First-principles data

| crystal | symmetry | method | result |
|---|---|---|---|
| rhombohedral Ca₃O₅Si | No. 160 | Boltzmann equation in the hybrid HSE06 | wave-like tunneling fraction of κ_L at room temperature from the Boltzmann transport equation with HSE06 21.23 %; HSE06 Boltzmann-transport lattice thermal conductivity anisotropy (highest/lowest direction) at room temperature 1.11; HSE06 lattice thermal conductivity along the least conductive direction at room temperature 2.49 W m-1 K-1; phonon ⟨Γ/ω⟩ at room temperature (HSE06, BTE) 2.79 %; mean phonon thermal conductivity at room temperature from Boltzmann transport with the HSE06 hybrid functional 2.68 W m-1 K-1 |
| Li2MnV(PO4)2F2 | P-1 | Boltzmann equation in the hybrid HSE06 | wave-like tunneling fraction of κ_L at room temperature from the Boltzmann transport equation with HSE06 24.07 %; mean relative phonon linewidth at room temperature (HSE06) 6.8 % |
| stannite CdCu₂S₄Sn | No. 121 | Boltzmann equation in the hybrid HSE06 | wave-like tunneling fraction of κ_L at room temperature from the Boltzmann transport equation with HSE06 2.00 %; HSE06 Boltzmann-transport lattice thermal conductivity anisotropy (highest/lowest direction) at room temperature 1.16; LTC in the most thermally resistive direction at room temperature from the phonon Boltzmann equation at the HSE06 level 5.76 W m-1 K-1; phonon ⟨Γ/ω⟩ at room temperature (HSE06, BTE) 2.40 %; Tr(κ_ph)/3 at room temperature at the HSE06 level 6.36 W m-1 K-1 |
| BiCa₂F | No. 14 | Boltzmann equation in the hybrid HSE06 | wave-like tunneling fraction of κ_L at room temperature from the Boltzmann transport equation with HSE06 16.81 %; HSE06 Boltzmann-transport lattice thermal conductivity anisotropy (highest/lowest direction) at room temperature 1.20; LTC in the most thermally resistive direction at room temperature from the phonon Boltzmann equation at the HSE06 level 1.03 W m-1 K-1; phonon ⟨Γ/ω⟩ at room temperature (HSE06, BTE) 5.00 %; mean phonon thermal conductivity at room temperature from Boltzmann transport with the HSE06 hybrid functional 1.14 W m-1 K-1; orientation-averaged phonon thermal conductivity at room temperature for a crystallite size of 20 nm, calculated with the HSE06 hybrid functional 0.673 W m-1 K-1 |